Calculated properties

initially bare TiN(100), with N replaced by O at 11.2 per nm², recoil ejection of TiO from the surface, TiO with its shared ligands kicked outward normal to the surface, its Ti bonded to 4 surface O atoms and its O atoms making 3 bonds to surface Ti, Ti 0.88 Å under the uppermost atom, 0.71 nm², 0 K / PBEsol on r2SCAN geometries (remark: not checked against measurements) / frozen-geometry removal energy E_rem of neutral TiO 9.87 eV
HCl-modified H:Si0.5Ge0.5(100)-(2×1) (3.3 added HCl/nm², originally one H per dimer atom), recoil ejection of SiHCl from the surface, COM kick to SiHCl along the outward normal, 2 Si-Ge bonds to slab, group's Si at depth 3.49 Å from topmost atom, A_cell = 1.22 nm², T = 0 K / PBEsol on r2SCAN geometries (remark: not checked against measurements) / frozen-geometry removal energy E_rem of neutral SiHCl 3.95 eV
m-HfO2(-111) + 0.8 HBr nm⁻² (added to the bare surface), recoil ejection of H from the surface, momentum imparted along the outward normal to H lying 0.39 Å below the uppermost atom and held to the surface by 1 H-O bond, 1.31 nm² surface cell at 0 K / HSE06 on r2SCAN geometries (remark: not checked against measurements) / energy to remove a neutral H atom to infinity without relaxation 5.28 eV
surface formed when 0.8 O atoms per nm² are added to clean Ge(100) with p(2×2) dimer buckling, recoil ejection of O from the surface, outward normal impulse on an outermost oxygen atom bound to the surface via 2 germanium neighbors, 1.28 nm² simulation cell at 0 K / HSE06 on r2SCAN geometries (remark: the same calculation in r2SCAN missed its lab check on differences between elements' cohesive energies) / energy to remove a neutral O atom to infinity without relaxation 5.88 eV
H-terminated Si(100)-(2×1) (initially one H per dimer atom) with 6.8 H atoms per nm² replaced by I, recoil ejection of SiI from the surface, COM kick to SiI along the outward normal, 3 Si-Si bonds to slab, group's Si at depth 2.45 Å from topmost atom, A_cell = 1.18 nm², T = 0 K / HSE06 on r2SCAN geometries (remark: the same calculation in r2SCAN missed its lab check on differences between elements' cohesive energies) / frozen-geometry removal energy E_rem of neutral SiI 5.96 eV
monolayer of MoS2, then modified (S replaced by 2 O: 5.7 per nm²), recoil ejection of SO3 from the surface, kick along the outward normal to the group SO3 as a whole with ligands that it shared with its neighbours, which has 1 S-O and 1 O-Mo bonds to the surface and whose S lies 0.71 Å below the highest atom, 1.40 nm² cell at 0 K / r²SCAN (remark: not checked against measurements) / frozen-geometry removal energy E_rem of neutral SO3 3.27 eV
initially bare MgO(100), with O replaced by 2 F at 5.7 per nm², recoil ejection of MgF4 from the surface, collective kick of the MgF4 unit (shared ligands in) along the surface normal, outward, 1 Mg–O and 8 F–Mg bonds to the surface, Mg at −0.16 Å relative to the highest atom, 1.41 nm² cell, 0 K / RPBE on r2SCAN geometries (remark: not checked against measurements) / frozen-geometry removal energy E_rem of neutral MgF4 15.10 eV
reconstructed OH-terminated amorphous InGaZnO4 surface after OH-to-Cl exchange at 6.9 nm⁻², recoil ejection of ZnCl from the surface, outward-normal kick to the whole ZnCl group incl. shared ligands, 3 Zn-O, 1 Zn-Cl and 2 Cl-Zn bonds to the surface, Zn 1.70 Å below the highest atom, 1.16 nm² cell, 0 K / HSE06 on r2SCAN geometries (remark: not checked against measurements; a learned potential made the glass) / frozen-geometry removal energy E_rem of neutral ZnCl 8.50 eV
bare cubic TaN(100), recoil ejection of Ta from the surface, primary knock-on atom Ta, 0.35 Å deeper than the outermost atom, 5 Ta–N bonds to the slab, directed along the normal toward vacuum, 0.77 nm² cell, 0 K / r²SCAN (remark: not checked against measurements; r2SCAN probably overstates the slab's magnetism) / energy to remove a neutral Ta atom to infinity without relaxation 9.26 eV
originally bare, Si–O–Si-bridged α-quartz SiO2(0001) to which HCl has been added at 0.7 per nm², recoil ejection of Cl from the surface, topmost Cl, bonded to 1 surface Si atom, initial velocity along the outward normal, 1.44 nm² supercell, T = 0 K / RPBE on r2SCAN geometries (remark: not checked against measurements) / energy to remove a neutral Cl atom to infinity without relaxation 4.74 eV